First-principles data

Calculations on In1 S1 in #194 with DFT-r2SCAN yield a formation enthalpy of -0.71 eV atom⁻¹. In experiments on In1 S1 (Pnnm), the formation enthalpy is -33 kcal/mol (298 K).
With DFT-HSE06, we obtain for Ca1 Li2 Nb4 O8 in #189 a formation enthalpy of -2.56 eV atom⁻¹.
With r2SCAN+U, we obtain for Bi1 Mn1 O5 Ti1 in #55 a formation enthalpy of -2.33 eV atom⁻¹.
Calculations on ScZrH6 in Pm-3 with DFT-r2SCAN yield a formation enthalpy of -0.47 eV atom⁻¹.
Calculations on Cs3 Cu1 Sn4 in #59 with DFT-HSE06 yield a formation enthalpy of -0.27 eV atom⁻¹.
Calculations on spinel CuCr₂Te₄ with DFT-r2SCAN yield a formation enthalpy of -0.41 eV atom⁻¹.
With HSE06+D3, we obtain for InGaTe2 in R3m a formation enthalpy of -0.36 eV atom⁻¹.
With DFT-r2SCAN, we obtain for N8 Nb1 Zr7 in #225 a formation enthalpy of -1.83 eV atom⁻¹.
With rev-vdW-DF2, we obtain for K1 La3 Sr1 Te10 in #107 a formation enthalpy of -1.22 eV atom⁻¹.
Calculations on Cu2Hg3SiS6 in P212121 with DFT-r2SCAN yield a formation enthalpy of -0.34 eV atom⁻¹.
Calculations on Ag1 Au1 K2 Te2 in #12 with DFT-r2SCAN yield a formation enthalpy of -0.69 eV atom⁻¹.
With DFT-r2SCAN, we obtain for Co1 N1 Y1 in #131 a formation enthalpy of -0.98 eV atom⁻¹.